Calculated properties

At the HISS level, an N-Ga3 dangling bond near the polar GaN/SiO2 interfaces (1.0 Å into the GaN from interface 2, the N face, (000-1), of GaN against SiO2, total charge 0, reaction: among the atoms of N-H + H′2, a step that breaks H-H and forms N-H and Si-H) (remark: one path at one site in one model; not checked against measurements) shows an initial-state energy EIS referenced to the isolated neutral passivated dangling bond and H₂(g) of 1.46 eV and a final-state energy minus the summed energies of the separate neutral passivated site and gas-phase H₂ molecule of 1.42 eV. At the PBEsol (partly with r2SCAN force constants) + T-matrix and Boltzmann transport level, Sb on C's site in 4H-SiC in P63mc (4H polytype, hexagonal (h) C site, neutral, 1 unpaired electron, 1e20 defects/cm³) (remark: the same calculation in r2SCAN missed its lab check; leaves out scattering by the defect's spin or reorientation; from a small supercell, whose images affect the defect strongly; sensitive to a small gap between the defect's levels) shows a mode-averaged phonon-defect scattering rate at ν = 2 THz of 90 ns⁻¹, a mode-averaged phonon-defect scattering rate at ν = 3 THz of 93 ns⁻¹, a mode-averaged phonon-defect scattering rate at ν = 4 THz of 290 ns⁻¹, a mode-averaged phonon-defect scattering rate at ν = 6 THz of 49 ns⁻¹, a mode-averaged phonon-defect scattering rate at ν = 8 THz of 110 ns⁻¹ and a mode-averaged phonon-defect scattering rate at ν = 12 THz of 120 ns⁻¹. At the ωB97M-V//ωB97X-D3(BJ) level, gaseous Zn(C2H4)(C2H5) shows a 2S + 1 of the lowest-energy spin state of 2. At the r2SCAN+rVV10 level, a C atom (bonded to 3 H and Al) of intact adsorbed AlMeCl2 on bare RuAl(110) (coverage 1.00 per nm²) (remark: at best metastable, as a reacted form is lower) shows a d(C–H) of 1.09 Å, a d(C–Al) of 1.95 Å and a height h above the top non-H atom of the adsorbate-free slab of 3.3 Å. According to optB86b-vdW, bilayer α-In₂Se₃ with oppositely polarized layers (tetrahedral sides inward) sliding from AcBbA BcCaB into AcBbA CaAbC registry (strain: +1% biaxial, stacking order: bottom → top, anions: uppercase) (remark: not checked against measurements) has a 2D elastic tensor component C11 of one layer of 62.8 N/m and a 2D elastic tensor component C12 of one layer of 23.7 N/m. At the PBE0-D3(BJ) level, the gas-phase reaction [ZnMeEt]2 → 2 ZnMeEt (remark: not checked against measurements; the dimer is a loose pair) shows a dissociation enthalpy ΔH at 298 K of 19.1 kJ/mol and an entropy change of the reaction at 298 K and 1 bar of 172 J/(mol K). According to PBEsol on r2SCAN+rVV10 geometries, a vacuum-separated ZrO₂ (1̄11) slab containing 6 cation layers and constructed from the monoclinic structure (space group P21/c) (2 substitutional Y (surface-layer Zr site) and 1 V_O per 44 Å² supercell, clean slab) (remark: the same calculation in r2SCAN+rVV10 missed its lab check) has an energy of segregation from the film centre (negative if exothermic) of -0.949 eV per Y. At the PBE0-D3(BJ)//ωB97X-D3(BJ) level, the gas-phase dissociative ionization e⁻ + OtBu → tBu + O⁺ + 2 e⁻ (parent molecule: tert-butoxyl radical) (remark: not checked against measurements) shows an Eth (thermochemical, 0 K) of 17.68 eV. According to r2SCAN+rVV10, zinc blende GaN with La on 8.33% of the cation sites (stress-free, one quasi-random Ga44La4N48 cell) has a mean Bader charge on Ga atoms of 1.63 e, a mean Bader charge on La atoms of 1.84 e and a mean Bader charge on N atoms of -1.65 e. According to ωB97M-V//PBE0-D3(BJ), the gas-phase reaction Si(CH3)3(N(C(CH3)(NCH3))(CH3)) → HMe-amd + Si(CH2)(CH3)2 (HMe-amd: N,N'-dimethylacetamidine) (remark: not checked against measurements) has a 298 K enthalpy of reaction of 265.6 kJ/mol. According to ωB97M-V//ωB97X-D3(BJ), the Ru(OH)₂⁺ + OH + 2e⁻ channel in electron ionization of gas-phase Ru(OH)₃ (remark: not checked against measurements; a ground state's spin is unsure) has an Eth (thermochemical, 0 K) of 11.72 eV. At the r2SCAN + dilute-defect thermodynamics level, ruthenium monosilicide in Pm3̄m (0.2 at.% Ru-rich) (remark: this method missed its lab check on diffusion in compounds; a lower path may exist) shows an Ea = E_f + Em for diffusion by the Ru interstitial mechanism at 300 °C, effective value of 8.51 eV and an Ea = E_f + Em for diffusion by the Si interstitial mechanism at 300 °C, effective value of 7.01 eV. At the r2SCAN with a full core hole level, an O atom (neighbours Zn at 1.92 Å (which has 5 O), In at 2.07 Å (5 O), In at 2.10 Å (6 O)) in amorphous In-Ga-Zn-O (In:Ga:Zn = 3:1:2) (quenched, defect-free, sample ID 1, 1 eV broadening applied, energy calibrant: measured ZnO peak) (remark: such values missed their lab check; a learned potential made the glass) shows a leading-edge position of the O K-edge XAS at σ_abs = 0.25 Mb of 531.34 eV, an intensity-weighted mean energy of the O K-edge absorption (528–548 eV) of 538.60 eV, an E_peak (O K-edge XAS, peak 1 of 3) of 532.9 eV, an O K-edge NEXAFS peak energy (2nd peak out of 3) of 535.1 eV and an E_peak (O K-edge absorption, peak 3 of 3) of 545.1 eV. At the rev-vdW-DF2//r2SCAN+rVV10 level, NEt3 adsorbed on bare α-MoO3(010) (coverage 0.77 per nm², intact) (remark: the gap nearly closes, so it's sensitive to the cell and method) shows an E_slab+ads − E_slab − E_ads,free of -0.76 eV. According to transition-state theory on ωB97M-V//PBE0-D3(BJ), the gas-phase reaction Ni(Me-amd)2 + H2O → Ni(OH)(Me-amd) + HMe-amd (Me-amd: N,N'-dimethylacetamidinato) (remark: not checked against measurements; the saddle lies below the separated products; unsure, as CCSD(T) disagrees; spin-contaminated; the products need a change of spin; the barrier from the reactants' complex may be much higher) has a log10 of the rate per molecule in s⁻¹ at a co-reactant partial pressure of 100 Pa and 200 °C of -0.1, a log10 of the rate per molecule in s⁻¹ at a co-reactant partial pressure of 100 Pa and 300 °C of 0.4 and a log10 of the rate per molecule in s⁻¹ at a co-reactant partial pressure of 100 Pa and 400 °C of 0.8. At the HSE06 level, the dangling bond of a carbon antisite (top-layer silicon site, bonded to three carbon atoms) near the polar-face 4H-SiC–SiO₂ interface of model 4 (distance from interface 1 1.1 Å, within 4H-SiC, (0001) Si-face in contact with SiO₂) (remark: one site in one model; this method missed its lab check) shows an A_iso(C1̄3) at the site of maximum spin density, q = 0 of 177.4 MHz.